Calculated properties

[HSE06] triclinic Al11RhO18 (P-1, #2), widely separated impurity pair: d_min(Rh–Rh) = 4.915 angstrom
[r2SCAN] tetragonal Ni7RhAl8 (I4/mmm, #139), closely spaced dopants: d_min(Rh–Rh) = 2.896 angstrom